Calculated properties

Within HSE06@PBE, Al replacing Cd in a sheet of CdI2 (under +2.25% of biaxial strain in its plane, 14.3% Al) is found to have a theoretical widest gap near the Fermi level of 2.275 eV, a theoretical gap between filled and empty levels of 0.892 eV and a largest spin moment on one atom of 0.259 μB.